First-principles data

According to PBEsol, Hf5ZrN6 in P-6m2, #187 (4 GPa) has a density of states within about 0.4 eV of the Fermi level of 0.241 states/eV per atom.